First-principles data

BiHf<sub>2</sub>NaO<sub>6</sub> (space group R3, #146), neutral vacancy on the O sublattice (2-fold site), 40-site supercell, all Δμ = 0 relative to the elemental phases
functional: HSE06
defect formation enthalpy ΔH<sub>f</sub>: 5.1 eV

(110)-oriented iron(II) fluoride surface (space group C2/m, #12), thickness t = 3.7 Å
functional: HSE06
remark: not the ground state; doubtful: it includes the strain energy of another functional's geometry
γ<sub>surf</sub>: 0.6 J m⁻²

F<sub>2</sub>H<sub>2</sub>Sn (space group P2<sub>1</sub>, #4), ultrathin sheet, number of layers: 2
functional: LDA
electron affinity: 2.3 eV

FeMnNi<sub>3</sub>Pd<sub>2</sub>Pt (space group Pm, #6)
functional: AM05
density of states within about 0.4 eV of the Fermi energy: 1.085 states/eV per atom
spin polarisation near the Fermi level: -43.22 %
largest local spin magnetic moment μ<sub>spin</sub>: 3.458 μ_B

(11-20)-oriented BaCo<sub>2</sub>F<sub>6</sub> surface (space group P-31m, #162), thickness t = 5.3 Å
functional: r2SCAN
γ<sub>surf</sub>: 0.5 J m⁻²

SnTaTi<sub>2</sub> (space group P4/mmm, #123), neutral Ta-on-Ti antisite, 32-site supercell
functional: v2-sregTM
density of states within about 0.4 eV of the Fermi energy: 0.795 states/eV per atom

Pd7InSb2As2 (space group C2/m), (001) surface, 15.1 Å film
functional: r2SCAN
γ<sub>surf</sub>: 1.2 J m⁻²

AgInSe<sub>3</sub>Sn (space group Cmcm, #63)
functional: PBEsol
orientationally averaged effective hole mass (harmonic average): 0.379 m_0
shear modulus (VRH average): 18.55 GPa
polycrystalline Young's modulus (Hill): 47.78 GPa
ν<sub>VRH</sub>: 0.288
longitudinal acoustic velocity (polycrystalline average): 3.063 km s⁻¹

AgPtY (space group Cmcm, #63)
functional: MACE-MPA-0 (machine-learned potential)
B<sub>0</sub>: 89 GPa

GeNi<sub>5</sub> (space group Cmme, #67)
functional: PBEsol
magnetic moment per atom: 0.1 Bohr magnetons per atom

(110)-oriented copper indium sulfide surface (space group Pnma, #62), thickness t = 9.2 Å
functional: N12
remark: doubtful: it includes the strain energy of another functional's geometry
γ<sub>surf</sub>: 0.2 J m⁻²

La<sub>2</sub>MgOY (space group P4/mmm, #123)
functional: PBEsol
density of states within about 0.4 eV of the Fermi energy: 0.823 states/eV per atom

ordered In<sub>0.5</sub>Al<sub>0.5</sub>P<sub>0.25</sub>Sb<sub>0.75</sub> (space group Cmm2, #35)
functional: r2SCAN
cell volume per atom: 30 Å^3/atom

L12 FeNi<sub>3</sub> (space group Pm-3m, #221), Pd-on-Fe substitution, site fraction 1/8
functional: r2SCAN+rVV10
density of states within about 0.4 eV of the Fermi energy: 0.639 states/eV per atom
spin polarisation near the Fermi level: -60.42 %
total spin moment per cell: 39.2 μ_B
largest local spin magnetic moment μ<sub>spin</sub>: 3.211 μ_B

Ni3C (space group R-3c), Re substituting for Ni, 1 in 24
functional: MS-B86bl
density of states within about 0.4 eV of the Fermi energy: 0.599 states/eV per atom

molybdenum ditelluride (space group P-6m2, #187), ultrathin sheet, layer number N = 1
functional: GLLB-SC
average electron effective mass: 0.51 m_0

MnSnTe<sub>4</sub>Tl<sub>2</sub> (space group I-42m, #121), neutral vacancy on the Mn sublattice, 32-site supercell, all Δμ = 0 relative to the elemental phases
functional: r2SCAN+rVV10
remark: not the ground state
defect formation enthalpy ΔH<sub>f</sub>: 2.6 eV

AuCNb<sub>2</sub> (space group Cmcm, #63)
functional: PBEsol+DMFT
largest long-lived d-shell local moment in the paramagnetic state: 0.052 μ_B
maximum short-time (τ = 0) d-shell moment: 1.694 μ_B
quasiparticle mass enhancement: 1.073

ordered NaAl<sub>0.75</sub>Ga<sub>0.25</sub>PH (space group Cm, #8)
functional: r2SCAN
average electron effective mass: 0.38 m_0

(101)-oriented Ge<sub>3</sub>Ta<sub>4</sub>V surface (space group I4/mcm, #140), thickness t = 11.1 Å
functional: HISS
density of states within about 0.2 eV of the Fermi energy: 0.306 states/eV per atom

Al<sub>2</sub>MgSe<sub>4</sub> (space group R-3m, #166), ultrathin sheet, layer number N = 1
functional: r2SCAN+D3(BJ)
average electron effective mass: 0.19 m_0

Ti2TaCu6 (space group P6/mmm)
functional: PBEsol
remark: without LO-TO splitting
highest optical phonon frequency at Γ: 274 cm⁻¹

SrZnGa2Sn (space group Imm2), neutral Sn interstitial, 25-atom cell, from the pure elements
functional: HSE06
remark: doubtful: it includes the strain energy of another functional's geometry
defect formation enthalpy ΔH<sub>f</sub>: 3.4 eV

Pd13Sn2 (space group P-1), (100) surface, 9.0 Å film
functional: r2SCAN
WF: 4.7 eV

(110)-oriented Al<sub>2</sub>FeSc surface (space group P4/mmm, #123), thickness t = 4.1 Å
functional: r2SCAN+rVV10
magnetic moment per atom: 0.5 Bohr magnetons per atom

HfZrTaTe6 (space group Cm)
functional: SevenNet-0 (machine-learned potential)
remark: doubtful: it includes the strain energy of another functional's geometry
E<sub>form</sub>: -0.7 eV/atom

AuF<sub>5</sub>Mg (space group P-1, #2), neutral vacancy on the F sublattice (site 2 of 3), 28-site supercell
functional: DSH
calculated HOMO-LUMO energy gap ΔE<sub>HL</sub>: 6.231 eV
total spin moment per cell: 1 μ_B
largest local spin magnetic moment μ<sub>spin</sub>: 0.585 μ_B

S<sub>5</sub>TaTeZr<sub>2</sub> (space group Cm, #8)
functional: r2SCAN+D3(BJ)
density of states within about 0.4 eV of the Fermi energy: 0.381 states/eV per atom
shear modulus (VRH average): 22.89 GPa
polycrystalline Young's modulus (Hill): 55.99 GPa
ν<sub>VRH</sub>: 0.223

(100)-oriented PdSnZr surface (space group Pnma, #62), thickness t = 13.0 Å
functional: HSE06
calculated bandgap energy: 0.0 eV

NTiZr<sub>2</sub> (space group Immm, #71)
functional: PBEsol
density of states within about 0.2 eV of the Fermi energy: 0.763 states/eV per atom
average band velocity magnitude at E<sub>F</sub>: 2.924 10⁵ m/s
shear modulus (VRH average): 70.39 GPa
polycrystalline Young's modulus (Hill): 182.4 GPa
ν<sub>VRH</sub>: 0.295
longitudinal acoustic velocity (polycrystalline average): 6.272 km s⁻¹

Y3Pd3Ag2 (space group P63/mcm), (10-11) surface, 4.4 Å film
functional: HSE06
calculated bandgap energy: 0.0 eV

(110)-oriented Ag<sub>5</sub>Au surface (space group P4/mmm, #123), thickness t = 4.1 Å
functional: AM05
density of states within about 0.2 eV of the Fermi energy: 0.248 states/eV per atom